Calculated properties

Compound & Symmetry & System & Theory & Remark & Result \\
\hline
gas-phase dissociative ionization e⁻ + Fe(chd)(CO)3 → Fe(chd)(CO)2⁺ + CO + 2 e⁻ & - & chd: 1,3-cyclohexadiene & r2SCAN-D4//ωB97X-D3(BJ) & not checked against measurements; the double hybrid and the other functionals disagree & thermochemical threshold energy at 0 K 8.77 eV \\
PZT 50/50 (Pb$_{2}$ZrTiO$_{6}$) & R3m & Ag$_{i}$ center & DD-RSH-CAM & a lower state may be missing; this method missed its lab check on levels & zero phonon line (electron capture at charge +2) 3.15 eV; relaxation energy (electron capture at charge +2) 1.14 eV; mean phonon energy (electron capture at charge +2) 61 meV; lower bound on the Huang Rhys factor (electron capture at charge +2) 18.5; classical barrier to nonradiative capture (electron capture at charge +2) 0.89 eV; emission peak if radiative (electron capture at charge +2) 2.01 eV \\
reaction Hf(MeCp)(NH3)* → Hf(NH3)* + (MeCp)* on Hf/N-terminated HfN(100) & - & - & harmonic transition-state theory on optB88-vdW//rev-vdW-DF2 & the same calculation in rev-vdW-DF2 missed its lab check on barriers; the saddle has no imaginary mode on a rigid slab; DFT didn't follow the whole path & log10 of the forward rate constant in s⁻¹ (200 °C) 1.0; log10 of the forward rate constant in s⁻¹ (300 °C) 3.1; log10 of the forward rate constant in s⁻¹ (400 °C) 4.6; log10 of the backward rate constant in s⁻¹ (300 °C, per site at unit coverages) 8.4 \\
Si-doped GaP (F-43m, 6.25% of P sites substituted, 1.5×10²¹ cm⁻³) & - & neutral dopants arranged periodically, fixed undoped r2SCAN cell, without spin-orbit interaction & HSE06 on r2SCAN geometries & this method missed its lab check & theoretical change in the band gap on doping (between the host-like band edges) -0.230 eV \\
interstitial C in the coincidence interface of θ-CuAl$_{2}$(001), terminated by Al, with WC-type TaN(0001), terminated by Ta & - & one solute per 1.08 nm² of interface, lattice-matched at 3:15 surface cells with a 15° twist, mismatch strain of 0.1% and -3.7% taken up by TaN & DFT-PBEsol & not checked against measurements; an idealized interface, with no sites tried inside the TaN & segregation energy from an interstitial site in bulk CuAl2 (negative if bound) (most stable site) -0.50 eV \\
Si(100)-(2×1):H with one H per dimer atom & - & etch step (*Si)2SiI2 + HI(g) → (*Si)SiI3 + *SiH (HI breaking the Si-Si back bond; once the site has reacted with 1 HI), in-plane cell area of 1.18 nm² & r2SCAN+rVV10 & this method missed its lab check on barriers & activation barrier (from the adsorbed state) 1.27 eV; transition-state energy (relative to the separated reactants) 1.08 eV; reverse barrier 1.66 eV; overall barrier (largest rise from any state to a later one) 1.27 eV \\
MoO2Br2 adsorbed on Si-terminated Mo5Si3(110) & - & - & optB88-vdW//rev-vdW-DF2 & the same calculation in rev-vdW-DF2 missed its lab check & adsorption energy (negative if bound) -2.85 eV; formation energy (against Mo(s), HBr(g), H2O(g) and H2(g)) -3.82 eV \\
zinc-blende GaP & F-43m & Nb on Ga's site & DD-RSH-CAM & - & zero phonon line (electron capture at charge +1) 1.74 eV; relaxation energy (electron capture at charge +1) 0.15 eV; mean phonon energy (electron capture at charge +1) 34 meV; lower bound on the Huang Rhys factor (electron capture at charge +1) 4.5; classical barrier to nonradiative capture (electron capture at charge +1) 4.17 eV; emission peak if radiative (electron capture at charge +1) 1.59 eV \\
inward migration of Cl at the Al$_{3}$Ta(110) surface with Al termination & - & 1.4 Cl per nm², inward diffusion, most stable site on the surface to most stable site at 2.15–5 Å depth & RPBE + harmonic transition-state theory on rescaled rev-vdW-DF2 geometries and vibrations & not checked against measurements; rough, as the saddle is mainly a motion of other atoms; the saddle leads to a state with a displaced host atom & log10 of the rate constant in s⁻¹ (200 °C) -64.3; log10 of the rate constant in s⁻¹ (300 °C) -51.0; log10 of the rate constant in s⁻¹ (400 °C) -41.7 \\
β-Si$_{3}$N$_{4}$(0001) surface terminated with 6.0 NH$_{2}$ and 6.0 NH per nm² & - & band of the symmetric N-H stretch of NH2 bonded to Hf and Si (one mode per cell) at the reacting site after the step N-Hf(NH2)(NMe2)2* + NH3 → N-Hf(NH2)2(NMe2)* + HNMe2 (earlier: Hf(NMe2)4 binds at N-H and loses NMe2 as HNMe2, then NH3 replaces the grafted group's NMe2 with NH2, releasing HNMe2), simulation cell of 1.5 nm² & rev-vdW-DF2 & the product may have lower forms & mean length of the stretching bonds 1.026 Å \\
clean bixbyite In$_{2}$O$_{3}$(111) surface & - & surface In atom (bonded to 5 O, and to Br of the adsorbate; 0.9 Å below the adsorbate-free surface's top heavy atom; one of 2 alike) beside reacted HBr (split into Br (on In) and H (on O)), adsorbed at an areal density of 0.56/nm² & r2SCAN ΔSCF on r2SCAN+rVV10 geometries & its lab check passed, but had no case like this; its calibration, in a metal, may not carry over; other products may be lower & core-level In 3d5/2 binding energy (from the vacuum level of the adsorbate-free surface, calibrated to one measured line) 449.61 eV \\
reaction Ru(Me-amd)2* → Ru(CH3NC(CH3)NCH2)(Me-amd)* + H* on Ru(10-15) & - & Me-amd: N,N'-dimethylacetamidinate & RPBE//rev-vdW-DF2 & the barrier may be far too high, as the path may not begin at the reactant's lowest pose & activation barrier from the adsorbed reactant 0.93 eV \\
wurtzite aluminum nitride & P6$_{3}$mc & B$_{i}$ center, charge state +3 & HSE06 (partly with r2SCAN force constants) + T-matrix & not checked against measurements; the defect's scattering is probably a little low; a charged defect's resonance can depend on the cell's size; from a small supercell, whose images affect the defect strongly & lowest resonant phonon-scattering frequency (sharp or broad, from the scattering phase shifts) 5.2 THz \\
an intermediate of the gas-phase oxidative addition RhCl3 + N2H4 → Rh(NH2)2Cl3 & - & singlet, with both the old and the new bonds & ωB97X-D3(BJ) & a ground state's spin is unsure & entropy at 298 K and 1 bar relative to the separated reactants -179.7 J/(mol K) \\
bare alpha-Al$_{2}$O$_{3}$ (0001) & - & surface Al atom (bonded to 3 O, and to Cl of the adsorbate; 0.4 Å above the adsorbate-free surface's top heavy atom; Al-O 1.71 to 1.81 Å, Al-adsorbate Cl 2.23 Å) beside intact adsorbed SnCl4, adsorbed at an areal density of 0.73/nm² & r2SCAN on r2SCAN+rVV10 geometries & partly dissociated, with a bond stretched by over 18%; at best metastable, as a reacted form is lower & Bader charge of Al (ground state) 2.47 e; Bader charge of Al (with the core hole, counting its charge) 2.88 e \\
C-type Dy2O3 & - & Fe on Dy's site, on the 8a site with 6 O neighbours at a mean 2.28 Å, with the pure elements as reservoirs & r2SCAN with HSE06 band edges & the guest's 4f shell is frozen; not checked against measurements & formation energy with Fermi level in mid gap 6.36 eV; most stable charge with Fermi level in mid gap 0.00 e \\